Task: estimate the r2SCAN+U result for cubic Ni3B7O13I [F-43c].
Answer: magnitude of the I quadrupole coupling constant 20.8 MHz and highest I NQR frequency 6.23 MHz

Q: What does r2SCAN+U give for trigonal TiGeMoO6 [P-31c]?
A: The magnitude of the Ge quadrupole coupling constant is 3.03 MHz, the highest Ge NQR frequency is 0.504 MHz, the Vzz at the Mo nucleus is 15.2 ×10²¹ V/m², the EFG asymmetry parameter η at the Mo site is 0.01, the magnitude of the Mo quadrupole coupling constant is 8.07 MHz and the highest Mo NQR frequency is 2.42 MHz.